Crystal & Theory & Remark & Activation barrier from the adsorbed reactant [eV] \\
\hline
Ta(CH3)3(ads) → Ta(CH3)2(ads) + CH3(ads) on TaSi2(10-12) with Si termination & rev-vdW-DF2 & this method missed its lab check; the surface itself rearranges & 0.44 \\